First-principles data

the gas-phase dissociation Mg(iPr)Cl⁻ → Mg(iPr) + Cl⁻ | ωB97M-V//ωB97X-D3(BJ) (remark: not checked against measurements) | 0 K dissociation energy 1.80 eV
β-Si3N4 (P63/m), C on N's site, on the N site with 3 Si neighbours at a mean 1.73 Å, net spin 1 μB at charge 0 and 0 μB at charge -1, in a metastable form at charge -1 | DD-r2SCAN (remark: such barriers missed their lab check, and real ones can be far lower) | height of the crossing point above the initial-state minimum in the configuration coordinate diagram, electron capture at q = 0 2.38 eV | Marcus electron-capture barrier, q = 0 2.43 eV | classical barrier for hole capture at charge state -1 (configuration-coordinate diagram) 1.71 eV | Marcus barrier for hole capture in charge state -1 1.43 eV
clean, distorted cubic TaN(100) surface, surface Ta atom (bonded to 5 N, and to O of the adsorbate; 0.6 Å below the adsorbate-free surface's top heavy atom) beside intact adsorbed EtOH, at a coverage of 0.65/nm² | PBEsol ΔSCF on r2SCAN+rVV10 geometries (remark: its lab check passed, but had no case like this; the thin slab distorts; the surface is metastable, as it has a lower form; the slab is probably too thin, so it may be 0.4 eV off) | binding energy offset of the tantalum 4f7/2 photoemission peak from the substrate's own peak -0.11 eV
α-Al2O3 (R-3c, No. 167), diffusion of interstitial zinc, path: the lowest for long-range travel, charge +2 | HSE (remark: a rival form or path lies close; not checked against measurements) | lowest principal component of the activation elastic dipole tensor, transition state minus the orientation average of the ground state (positive if the crystal expands) 0.4 eV | middle principal value of the elastic dipole difference between the transition state and the orientational average of the ground state, positive for expansion 9.2 eV | highest principal value of the activation elastic dipole tensor (saddle point minus orientation-averaged ground state, positive for expansion) 33.8 eV
isolated Tl⁰–Bi⁰ atom pair, ΔE = E_pair − ΣE_atom, lowest electronic state identified | scalar-relativistic PBE0 (remark: not checked against measurements) | interaction energy at a separation of 1 Å 441.9 eV | interaction energy at a separation of 1.1 Å 282.3 eV
4H-Ag (P63/mmc) | r2SCAN + spin-orbit coupling + Boltzmann transport | phonon-limited electrical resistivity along a at 673 K 4.55 μΩ-cm | electron-phonon resistivity at 673 K along [001] 4.38 μΩ-cm | phonon-limited electrical resistivity at 673 K, averaged over directions 4.49 μΩ-cm
gaseous TaHCl, name: chlorohydridotantalum | PBE0-D3(BJ)//ωB97X-D3(BJ) (remark: not checked against measurements; a ground state's spin is unsure) | vertical ionization energy 7.80 eV | ionization energy (adiabatic) 7.48 eV | VEA 1.09 eV | adiabatic EA 1.17 eV | E(neutral) − E(anion) at the anion's equilibrium geometry 1.41 eV
hydroxylated α-cristobalite SiO2(101) with 4.9 single silanols per nm², reaction O-MoCl4* + H2 → O-MoHCl3* + HCl (co-reactant's ligand exchange; following O-H* + MoCl5 → O-MoCl4* + HCl; the grafted Mo is bonded to one O of the surface), in-plane supercell area 1.63 nm² | HSE06-D3(BJ)//r2SCAN+rVV10 (remark: not checked against measurements) | adsorption energy before reaction (negative if bound) -0.09 eV | ΔE_rxn from the separated reactants to the separated products 0.71 eV | pre-desorption reaction energy, from separated reactants to adsorbed products 0.42 eV | energy required to desorb the gaseous product 0.30 eV
clean (2 × 1) Si(001) surface, band of the bend of SiH bonded to C and two Si (mixed with the skeletal bend at C bonded to four Si; C-Si stretch of SiH2 bonded to C and Si; the highest in wavenumber of 3 such; one mode per cell) at the reacting site after the step Si2H6(g) → Si2H5* + H* (at the two atoms of one dimer (bare Si and bare C)), 2.4 nm² per periodic cell | r2SCAN+rVV10 (remark: the product may have lower forms) | harmonic wavenumber 826 cm-1
isolated V⁰–Au⁰ atom pair, ΔE = E_pair − ΣE_atom, lowest electronic state identified | scalar-relativistic r2SCAN (remark: not checked against measurements) | interaction energy at a separation of 0.7 Å 727.0 eV | interaction energy at a separation of 0.8 Å 420.7 eV | interaction energy at a separation of 0.9 Å 252.4 eV
gas-phase reaction BH2(NEt2) → BH + HNEt2 | transition-state theory on CCSD(T)//PBE0-D3(BJ) (remark: not checked against measurements; the saddle lies below the separated products) | log10 of the high-pressure-limit rate constant in s⁻¹ at 200 °C -35.8 | log10 of the high-pressure-limit rate constant in s⁻¹ at 300 °C -26.4 | log10 of the high-pressure-limit rate constant in s⁻¹ at 400 °C -20.4
AlAs, (H_i + Vac_As) complex, charge -2, Cs symmetry, local vibrational mode: the 4th highest of 4, mostly of atoms other than the defect's H, in a phonon gap | r²SCAN | fraction of the mode's kinetic energy on one Al atom 1.62 Å from the defect H atom 0.49 | KE(defect H)/KE(mode) 0.10 | fraction of the mode's kinetic energy on one Al atom 1.83 Å from the defect H atom 0.07 | mode KE fraction on one nearby As 0.07 | mode KE fraction on one nearby Al 0.07
gaseous W(CO)(NH3), name: ammine(carbonyl)tungsten | ωB97M-V//ωB97X-D3(BJ) | energy change on structural relaxation of the cation after vertical ionization -0.09 eV
clean (0001) surface of ruthenium, reaction HfCp(NMe2)3 → Hf(C5H5)(NMe2)2* + NMe2* (HfCp(NMe2)3 = (cyclopentadienyl)tris(dimethylamido)hafnium) at a full inhibitor layer of thiophene (bound by thiophene → C4H4S*; 2.5 per nm²), lateral cell area 1.57 nm², under 10 Pa of gas | transition-state theory on rev-vdW-DF2//r2SCAN+rVV10 (remark: not checked against measurements; the product can fall back, so it assumes a further step that takes 1 s; with estimated vibrations) | log10(r_net / s⁻¹) per site at 150 °C, competing reactions neglected -29.1 | log10(r_net / s⁻¹) per site at 250 °C, competing reactions neglected -27.5 | log10(r_net / s⁻¹) per site at 350 °C, competing reactions neglected -26.3
aqueous reaction H3PO4 + Sc(OH)2(OSc(OH)2(H2O))(H2O) → Sc(OH)2(OP(O)(OH)2)(H2O) + Sc(OH)3(H2O), pure water as a continuum only, non-dissociated solutes at 1 mol/L | r2SCAN-D4/SMD//B3LYP-D4 (remark: checked against only a few measurements) | Gibbs free energy change for the reaction at 25 °C -20.6 kJ mol⁻¹
bare Pnma-NiSi(010) (shortest cell edge along b), O atom (in O3Ru; bonded to Ru, and to 2 Ni of the surface) of reacted RuO4 (split into O3Ru (on Ni and Si) and O (on Si)), at a coverage of 0.89/nm² | r2SCAN ΔSCF on r2SCAN+rVV10 geometries (remark: its lab check passed, but had no case like this; the thin slab distorts; the surface is metastable, as it has a lower form; other products may be lower) | O 1s binding energy (referenced to the Fermi level, calibrated to one measured line) 529.65 eV
P_Mo defect 2.4 Å beneath the Si-terminated hexagonal MoSi2(10-11) surface, P does not stay on-site when relaxed | r2SCAN+rVV10 on rescaled rev-vdW-DF2 geometries (remark: the same calculation in rev-vdW-DF2 missed its lab check on pure metals; metastable, as a structure with a displaced host atom lies lower) | P-on-Mo defect formation energy E_f (chemical potentials: gas-phase PH3 − 3/2 H2 for P, elemental solid for Mo) 3.01 eV | segregation energy ΔE_seg referenced to a like site 4.6 Å beneath the surface (negative values favour this site) -1.55 eV
aqueous cleavage of the Hf-O bond of Hf(OH)3-OZr(OH)3 (a cluster model of doped or mixed HfO2) by H2O2 (keeping its O-O bond), 3 additional explicit water molecules, 1 M etchant, alternative to the lowest pathway found, incoming group binds to the metal first | ωB97M-V/SMD//B3LYP-D4 (remark: this method missed its lab check; the metal has fewer neighbors than in many solids, so may react far more easily than its film; the metal may hold too few waters; ωB97M-V's barriers on metals are below measured ones; forms with a further bridge, which can be much lower, were left out) | Gibbs energy of activation at 25 °C taken as the largest increase from the reactants or any preceding minimum 73.9 kJ mol⁻¹
amorphous InGaZnO4 (a-InGaZnO4), O atom (of a hydroxyl; neighbours Zn at 2.08 Å (which has 4 O), In at 2.22 Å (6 O), Zn at 2.26 Å (5 O); H at 0.969 Å; 0.97 Å from the defect) at interstitial H (charge -1; as a hydroxyl; nearest metals Zn at 2.4 Å, Zn at 2.5 Å, In at 2.6 Å, Zn at 3.0 Å and Ga at 3.4 Å) | HSE06 on r2SCAN geometries (remark: such values missed their lab check; a learned potential made the glass; metals trap two of the electrons, and in HSE06 such forms are almost never as stable as charge +1) | ¹⁷O QCC (C_Q) -6.60 MHz | EFG asymmetry parameter η 0.57
bare GaN(10-10), etch step SF4(g) → F (on 1 Ga) + SF3 (on 1 Ga and 1 N) (SF4 breaking its S-F bond), 0.99 nm² cell | r2SCAN+rVV10 (remark: charges from the smooth valence density) | total Bader charge of the gas-derived atoms in the adsorbed product state -0.47 e
gaseous AlCl2(OPh)⁺, doublet, cation of: dichloro(phenoxo)aluminium | ωB97X-D3(BJ) | Hirshfeld atomic charge of Al 0.68 e | lowest Hirshfeld partial charge on any Cl atom -0.12 e | highest net charge on an individual chlorine atom from Hirshfeld population analysis -0.11 e | Hirshfeld charge on the phenoxo ligand 0.56 e | Hirshfeld ρs(Al) 0.02 | Hirshfeld spin population on each Cl atom 0.00
amorphous Si2N2O, reaction Si-O + HCl → Si-Cl + H-O of one molecule with one Si-O bond, at one 1.64 Å bond picked as typical, with the attacked Si bonded to 1 O and 3 N, and the leaving O to 2 Si at an angle of 126° to the bond | transition-state theory on r2SCAN+rVV10 (remark: not checked against measurements; a learned potential made the glass; may be several orders of magnitude too high; rough, as the saddle's unstable mode wasn't resolved; no tunnelling or back reaction) | log10 of the rate constant in s⁻¹ from the pre-reaction complex at 25 °C -39.5 | log₁₀ of the pseudo-first-order rate constant per bond in s⁻¹, in equilibrium with gas at 1 bar and 25 °C -46.8
the gas-phase ion-pair formation e⁻ + CF3OCHF2 → CF3OCF2⁺ + H⁻ + e⁻, parent molecule: difluoromethyl trifluoromethyl ether | ωB97M-V//ωB97X-D3(BJ) (remark: not checked against measurements) | thermodynamic threshold energy at 0 K 11.71 eV
SrIr2B2 (Fddd, No. 70), r²SCAN geometry, a < b < c setting | r2SCAN + spin-orbit coupling + Boltzmann transport with a constant mean free path (remark: the same calculation in r2SCAN missed its lab check; the mean Hall coefficient's sign depends on the scattering that is assumed; so anisotropic that a polycrystal's value can lie far from the mean) | ordinary Hall coefficient for B ∥ a and ωcτ ≪ 1 at 295 K (RH < 0 for electrons) 26.5 ×10⁻¹⁰ m³/C | normal Hall coefficient at 295 K (low field along b, negative for n-type conduction) 7.72 ×10⁻¹⁰ m³/C | ordinary Hall coefficient R0 in the low-field limit (T = 295 K, H ∥ c, negative for electrons) -9.95 ×10⁻¹⁰ m³/C | orientation-averaged normal Hall coefficient at 295 K (low field, negative for n-type conduction) 8.08 ×10⁻¹⁰ m³/C